TiMoCo₃Pt₃ [P4̄m2], -0.75% biaxial strain in the (001) plane / PET-OMat-S (machine-learned potential) / strain-induced change in total energy 1.436 meV per atom / mean in-plane stress σ_∥ (positive = tensile) -2.254 GPa
GaSc2N3 [Cmcm], -3% biaxial strain in the (100) plane / r²SCAN / strain-induced change in total energy 18.81 meV per atom / mean in-plane stress σ_∥ (positive = tensile) -7.663 GPa
YGe2 [I41/amd], +2% biaxial strain in the (001) plane / PET-OMat-S (machine-learned potential) / strain-induced change in total energy 6.820 meV per atom / mean in-plane stress σ_∥ (positive = tensile) 2.335 GPa
full-Heusler ZrCo₂Ga [Fm3̄m], +2% biaxial strain in the (001) plane, other dimensions held / PET-OMat-S (machine-learned potential) / strain-induced change in total energy 11.46 meV per atom / mean in-plane stress σ_∥ (positive = tensile) 6.251 GPa
Ti₄Mo₃ [C2/m], +1.5% biaxial strain in the (100) plane / GGA-PBEsol / strain-induced change in total energy 4.138 meV per atom / mean in-plane stress σ_∥ (positive = tensile) 2.965 GPa
Ta₇Cu₆ [R3̄m], +1.5% biaxial strain in the (0001) plane / ADP (force field) / strain-induced change in total energy 5.844 meV per atom / mean in-plane stress σ_∥ (positive = tensile) 3.978 GPa
Hf3PtS2Se6 [P2/m], +1% uniaxial strain along [010] / PET-OMat-S+D3(BJ) (machine-learned potential) / strain-induced change in total energy 0.852 meV per atom / uniaxial tensile stress (negative in compression) 1.198 GPa
Fe₃CoNi₈ [Cmmm], +0.5% biaxial strain in the (001) plane / MEAM (force field) / strain-induced change in total energy 0.522 meV per atom / mean in-plane stress σ_∥ (positive = tensile) 1.478 GPa
wurtzite cadmium telluride [P6₃mc], +4.5% shear strain between [0001] and [11-20] / GGA-PBEsol / strain-induced change in total energy 2.512 meV per atom / shear component of the stress tensor 0.531 GPa
Mn₈CoNi₃Al₄ [P4̄3m], -0.8% uniaxial strain along [110] / SevenNet-0 (machine-learned potential) / strain-induced change in total energy 0.092 meV per atom / uniaxial tensile stress (negative in compression) -0.379 GPa
MgTa2O6 [P42/mnm], +1.5% uniaxial strain along [110] / PET-OMat-S (machine-learned potential) / strain-induced change in total energy 2.713 meV per atom / uniaxial tensile stress (negative in compression) 4.871 GPa
Al₇PSb₆ [I4̄m2], +1.5% uniaxial strain along [100] / N12 / strain-induced change in total energy 1.631 meV per atom / uniaxial tensile stress (negative in compression) 1.292 GPa
InGa₄Al₂Sb₇ [R3m], -3% biaxial strain in the (0001) plane / PET-OMAD-S (machine-learned potential) / strain-induced change in total energy 17.48 meV per atom / mean in-plane stress σ_∥ (positive = tensile) -3.293 GPa
beta-quartz silica, +2.4% uniaxial strain along [0001] / GGA-PBEsol / strain-induced change in total energy 2.559 meV per atom / uniaxial tensile stress (negative in compression) 2.477 GPa
Ni₅Cu [P6̄m2], +1.5% biaxial strain in the (0001) plane, other dimensions held / SevenNet-l3i5 (machine-learned potential) / strain-induced change in total energy 6.287 meV per atom / mean in-plane stress σ_∥ (positive = tensile) 5.920 GPa
VPd₂ [Immm], +2% biaxial strain in the (010) plane / PET-MAD-S 1.6 (machine-learned potential) / strain-induced change in total energy 5.579 meV per atom / mean in-plane stress σ_∥ (positive = tensile) 3.178 GPa
Ba₂IrPtIn₄ [Amm2], -1% uniaxial strain along [010] / r²SCAN / strain-induced change in total energy 0.551 meV per atom / uniaxial tensile stress (negative in compression) -0.627 GPa
AgCu [P4/mmm], -1.5% uniaxial strain along [110] / EAM (force field) / strain-induced change in total energy 0.615 meV per atom / uniaxial tensile stress (negative in compression) -0.868 GPa
triclinic niobium trisulfide, +1.6% biaxial strain in the (001) plane, other dimensions held / r2SCAN+D3(BJ) / strain-induced change in total energy 5.004 meV per atom / mean in-plane stress σ_∥ (positive = tensile) 2.764 GPa
ScGaNb₂O₈ [P1̄], +4.5% biaxial strain in the (010) plane, other dimensions held / CHGNet 0.3.0+D3(BJ) (machine-learned potential) / strain-induced change in total energy 51.93 meV per atom / mean in-plane stress σ_∥ (positive = tensile) 15.11 GPa
TiAl2 [Cmmm], +2.25% biaxial strain in the (100) plane / PET-OMat-S (machine-learned potential) / strain-induced change in total energy 9.177 meV per atom / mean in-plane stress σ_∥ (positive = tensile) 4.060 GPa
Co₄Ni₅Pt [Amm2], +5.4% shear strain between [100] and [001] / EAM (force field) / strain-induced change in total energy 10.96 meV per atom / shear component of the stress tensor 5.810 GPa
Hg5STe4 [Imm2], +2% biaxial strain in the (010) plane / GAM / strain-induced change in total energy 4.160 meV per atom / mean in-plane stress σ_∥ (positive = tensile) 0.965 GPa
Fe3Ni [P2/m], +2% uniaxial strain along [100] / SevenNet-l3i5 (machine-learned potential) / strain-induced change in total energy 3.327 meV per atom / uniaxial tensile stress (negative in compression) 4.410 GPa